| Crystal | Space group | Case | Theory | Remark | Result |
|---|---|---|---|---|---|
| 2H-molybdenum ditelluride | - | Cr interstitial | HSE06 hybrid DFT | - | distance from the Cr atom to its nearest neighbour, Te (charge +2) 2.73 Å; distance from the Cr atom to its nearest neighbour, Mo (charge 0) 2.40 Å; distance from the Cr atom to its nearest neighbour, Mo (charge -1) 2.40 Å |
| reaction Ru(cymene)(chd)* → Ru(cyclo[C(CH(CH2)(CH3))CHCHC(CH3)CHCH])(chd)* + H* on Ru(10-15) precovered with 0.6 cymene per nm² | - | 1.69 nm² cell, chd: 1,3-cyclohexadiene, cymene: p-cymene | rev-vdW-DF2 | this method missed its lab check on clean surfaces' barriers; an adsorbate's ring lies on the surface, and has nearly left its metal; it may split as it lands; the search may have missed a lower arrangement of the layer | activation barrier from the adsorbed reactant 0.63 eV |
| rutile TiO2 with 1 Ga for Ti and 1 V for Ti in 16 formula units | - | lowest arrangement found, stress-free, space group Cm, the ideal rutile cell's axes a ≤ b | r2SCAN+rVV10 | not checked against measurements; the cell is polar, so this may be a frozen ferroelectric's response; undoped rutile TiO2 comes out much too soft; includes local shifts around the defects | ionic polarization from formal charges 8.3 μC/cm² |
| (0001) surface of AlN with an F : top-Al ratio of 3 : 4 | - | ligand transfer F* + BCl3 → Cl* + BFCl2, which hands Cl to a top Al atom (originally bonded to 3 N and 3 F), lateral cell area of 1.33 nm² | transition-state theory on RPBE//r2SCAN+rVV10 | r2SCAN+rVV10 missed its lab check on barriers; a higher saddle may lie on the way; the polar slab has an unscreened field | log10 of the rate constant of crossing the barrier in s⁻¹ (from the adsorbed state, 150 °C) 5.9; log10 of the rate constant of crossing the barrier in s⁻¹ (from the adsorbed state, 250 °C) 7.3; log10 of the rate constant of crossing the barrier in s⁻¹ (from the adsorbed state, 350 °C) 8.3 |
| polar orthorhombic HfO$_2$ (space group 29) with cation-site Ca at 6.25% and compensating O vacancies on 3.12% of the O sublattice | - | -2% biaxially strained (111) film, disorder represented by a single Hf$_{30}$Ca$_2$O$_{62}$ SQS, concerted polarization flip, polar and spacer layers exchanging roles | r2SCAN meta-GGA | not checked against measurements | switching barrier 66.4 meV per formula unit; energy of the reversed state relative to the start, with the dopants left in place 50.9 meV per formula unit; spontaneous polarization (half the charge switched along c) 47.9 μC/cm² |
| Ho-doped monoclinic HfO$_2$ (P21/c) with Ho on 12.5% of cation sites and charge-compensating vacancies on 3.12% of O sites | - | unstressed, disorder represented by a single Hf$_{28}$Ho$_4$O$_{62}$ quasirandom cell | HSE06 hybrid DFT | - | mean static permittivity (at fixed strain) 16.8; lowest principal static permittivity (at fixed strain) 14.8; middle principal static permittivity (at fixed strain) 17.1; highest principal static permittivity (at fixed strain) 18.6 |
| glassy Zr$_2$Al$_2$O$_7$ | - | one N2 molecule | transition-state theory on r2SCAN on r2SCAN+rVV10 geometries | not checked against measurements; a learned potential made the glass; for the intact gas, which may also react with the glass; uncertain by an order of magnitude or more; a real film may be far more permeable; in some cells the gas is partly an ion, which semilocal DFT favours, or one of the path's saddles is unconfirmed, so the barrier may be too low, or a lower path may be missing, or the barrier is only a lower bound for its path | log10 of the permeability in mol/(m s Pa) (dilute gas, 25 °C, median over 5 cells) -107.0; log10 of the permeability in mol/(m s Pa) (dilute gas, 200 °C, median over 5 cells) -73.3; log10 of the permeability in mol/(m s Pa) (dilute gas, 400 °C, median over 5 cells) -56.2 |
| a-In–Ga–Zn–O with cation ratio In:Ga:Zn = 3:1:1 | - | Ga atom (bonded to 6 O; 2.62 Å from the defect) at interstitial H (charge +1; as a hydroxyl; nearest metals Ga at 2.4 Å, In at 2.6 Å, Ga at 2.6 Å, In at 2.9 Å and In at 2.9 Å) | HSE06 on r2SCAN geometries | such values missed their lab check; a learned potential made the glass; the sign means little, as η is near 1 | quadrupole coupling C_Q of ⁷¹Ga -16.9 MHz |
| gaseous NbI2 | - | name: niobium diiodide | G0W0@ωB97X-D3(BJ)//ωB97X-D3(BJ) | not checked against measurements | binding energy of occupied level 7 (counted from the highest, with levels of like energy grouped) 12.2 eV; binding energy of occupied level 8 (counted from the highest, with levels of like energy grouped) 20.8 eV |
| mono-H-terminated Ge(111), one H per top-layer Ge | - | etch step (*Ge)GeCl3 + H(g) → *Ge• + GeHCl3(g) (H• breaking the last Ge-Ge back bond), lateral cell area of 1.25 nm² | HSE06-D3(BJ)//r2SCAN+rVV10 with a CCSD(T) cluster correction | this method missed its lab check on barriers; its electronic state is in doubt; semilocal DFT tends to lower or remove radicals' barriers | activation barrier (from the adsorbed state) 0.60 eV; transition-state energy (relative to the separated reactants) 0.60 eV |
| H adsorbed on the Si-terminated (112) surface of tetragonal MoSi$_2$ with 5.6 preadsorbed I atoms per nm² | - | simulation cell of 1.24 nm² in the surface plane | r2SCAN+rVV10//rev-vdW-DF2 | the same calculation in rev-vdW-DF2 missed its lab check on clean surfaces; the surface itself rearranges; the search may have missed a lower arrangement of the layer | formation energy (against H2(g)) -0.30 eV; change in adsorption energy from the clean surface (positive if weaker) 0.33 eV |
| the reaction RuO4* → RuO3* + O* on Ru/Si-terminated CsCl-type RuSi(110) precovered with 14.4 Si per nm² | - | 0.97 nm² cell | rev-vdW-DF2 | this method missed its lab check on clean surfaces' barriers; the surface itself rearranges; the layer rearranges into a higher form than its reference, and a lower one may exist; it may split as it lands; the barrier may be far too high, as the top wasn't joined to the reactant; no saddle, as the path falls straight to the products; further bonds break past the saddle | energy of the proposed path's top above the adsorbed reactant 0.55 eV |
| Si$_3$Ge in the P-4m2 structure with 0.521% substitution of Si by N (1.9×10²⁰ cm⁻³) | - | ordered alloy, supercell with periodic neutral dopants, site neighbouring 4 Si, lattice constants from r2SCAN for the undoped host, m site, no spin-orbit | TASK on r2SCAN geometries | not checked against measurements | energy of the conduction valley at 0.33 of the way from Γ to Z relative to the band edge (undoped host) 0.254 eV |
| m-hafnium dioxide | - | Sn–Cu defect pair (Sn$_\text{Hf}$–Cu$_\text{i}$), most favourable atomic arrangement for each defect charge | HSE06 hybrid DFT | not checked against measurements | relaxation volume (charge -1, Fermi level at the valence band top) 18.6 Å³; relaxation volume (charge -1, Fermi level at the conduction band bottom) 18.5 Å³; slope of the formation energy with tensile biaxial strain in the (001) plane (charge -1, Fermi level at the valence band top) -350 meV/%; slope of the formation energy with tensile strain under uniaxial stress along [100] (charge -1, Fermi level at the valence band top) -144 meV/% |
| H at an interstitial site in amorphous In-Zn oxide (In:Zn = 2:1 at. ratio) | - | average over sites | HSE06 (relaxed in HSE06) + transition-state theory with r2SCAN prefactors | a learned potential made the glass; not checked against measurements; in r2SCAN it would probably ionise first at some sites; a larger cell would probably lower r2SCAN's barrier at some sites; leaves out hops that are too fast for the theory, which lowers the mean | log10 of the lowest-barrier hop's rate per second (charge -1, H moves among the metals, at 100 °C) 0.1 |
| gas-phase ion-pair formation e⁻ + BMe2(hfac) → BMe(hfac)⁺ + CH3⁻ + e⁻ | - | hfac: hexafluoroacetylacetonato | ωB97M-V//ωB97X-D3(BJ) | not checked against measurements | thermochemical threshold energy at 0 K 9.20 eV |
| a-In–Ga–Zn–O with cation ratio In:Ga:Zn = 2:1:1 | - | O atom (bonded to 1 In, 1 Ga and 2 Zn; 3.00 Å from the defect) at an O vacancy with one H 2.3 Å away (charge -1; as H on metal; the missing O was bonded to 1 In, 1 Ga and 1 Zn; the metals nearest to the vacant site are Ga at 1.6 Å, In at 1.8 Å, Zn at 2.6 Å, Zn at 2.9 Å and Ga at 3.4 Å) | r2SCAN meta-GGA | such values missed their lab check; a learned potential made the glass; metals trap two of the electrons, and in HSE06 such forms are almost never as stable as charge +1; the sign means little, as η is near 1 | quadrupole coupling C_Q of ¹⁷O 2.66 MHz; field-gradient asymmetry η 0.99 |
| a-In–Ga–Zn–O with cation ratio In:Ga:Zn = 5:1:6 | - | O atom (bonded to 1 In, 1 Ga and 1 Zn; 2.81 Å from the defect) at an O vacancy holding two H (charge 0; as two H on metals; the missing O was bonded to 4 Zn; nearest metals Zn at 1.9 Å, Zn at 1.9 Å, Zn at 1.9 Å, Zn at 2.2 Å and Ga at 3.5 Å) | r2SCAN meta-GGA | not checked against measurements; a learned potential made the glass; with the core hole its sign may differ | initial-state O 1s binding-energy shift (relative to its element's mean in the defect-free film) 0.54 eV; initial-state O 1s binding-energy shift (relative to the same atom without the defect) 0.10 eV |
| amorphous SiO$_2$ with a surface F coverage of 4.1 nm⁻² | - | etch step (*O)3SiF + HCl(g) → (*O)2SiClF + *OH (HCl breaking the Si-O back bond), at the silicon atom that originally has one 1.56 Å Si-F bond and 1.61, 1.62 and 1.64 Å Si-O bonds, losing the 1.64 Å bond, 1.45 nm² per cell | r2SCAN+rVV10 | one patch of a glass that a learned potential made; one site of one small amorphous model; the surface is metastable, as it has a lower form | zero-point correction to the activation barrier (from the adsorbed state) 0.01 eV; zero-point correction to the transition-state energy (relative to the separated reactants) 0.05 eV; zero-point correction to the adsorption energy before reaction 0.03 eV; zero-point correction to the reaction energy (from the separated reactants to the product) 0.11 eV |
| ordered In$_{0.5}$Al$_{0.5}$P | P$\bar{4}$m2, #115 | K interstitial, best-case growth conditions for incorporation, μ_K = -0.84 eV with the elemental standard state as zero | r2SCAN with HSE06 band edges | a lower state may be missing; not checked against measurements | formation energy with Fermi level at valence band top (charge +1) 2.36 eV; formation energy with Fermi level in mid gap 3.50 eV |
| initially bare NiAl(110), then modified (added Cl: 8.7 per nm²) | - | recoil ejection of Cl from the surface, kick along the outward normal to the Cl atom, which has 1 Cl-Ni and 2 Cl-Al bonds to the surface and is outermost, 0.92 nm² cell at 0 K | r2SCAN+rVV10 on r2SCAN geometries | not checked against measurements | frozen-atom removal energy (to take neutral Cl far away with every atom frozen) 3.78 eV |
| bare amorphous InGaZnO4 | - | reaction WF6 → WF5* + F* (dissociative adsorption), 1.16 nm² cell | r2SCAN+rVV10 | one patch of a glass that a learned potential made | highest occupied level of the slab (before the step, relative to vacuum) -7.24 eV; lowest unoccupied level of the slab (before the step, relative to vacuum) -5.32 eV |
| amorphous ZrO$_2$/amorphous Al$_2$O$_3$ heterostructure | - | Zr atom (bonded to 6 O at 2.04 to 2.31 Å; 2.5 Å from the defect's centre; 4.1 Å into the amorphous ZrO2 from the interface) at an O vacancy (charge +2; 5.6 Å into the amorphous ZrO2 from the interface) in a stack | HSE06 hybrid DFT | one small model of the interface; includes a wider rearrangement of the stack | intrinsic-atomic-orbital (IAO) charge of Zr (ground state) 1.63 e |
| a-In-Zn-O (cation ratio In:Zn = 5:1) | - | In atom (bonded to 5 O at 2.01 to 2.26 Å), pristine, quenched model 5 | r2SCAN with semicore states | such values missed their lab check, which had only other elements; a learned potential made the glass; the sign means little, as η is near 1 | quadrupole coupling C_Q of ¹¹⁵In 257 MHz |